T2-MgAl2C2 (P-3m1), -1.2% biaxial strain in the (0001) plane; DFT-PBEsol; hole mass (harmonic mean over directions): 0.605 m_e; energy relative to the unstrained cell: 4.354 meV/atom; mean in-plane stress, positive in tension: -5.176 GPa
Mg4CdO5 (Immm), at 2 GPa; DFT-PBEsol; hole mass (harmonic mean over directions): 1.748 m_e